crystal	system	theory	remark	defect-induced Si 2p core-level binding-energy shift without final-state effects, for an individual atom 3.7 Å from the defect centre [eV]
SiO₂/Si(001) structure after nitridation	N dangling bond (backed by two Si) (charge -1; 1.8 Å into the amorphous SiO2 from the interface; nearest its centre are N at 0.0 Å, Si at 1.6 Å and Si at 1.6 Å) in a stack	PBEsol on HSE06 geometries	atoms' shifts narrowly missed their lab check; one small model of the interface	-0.57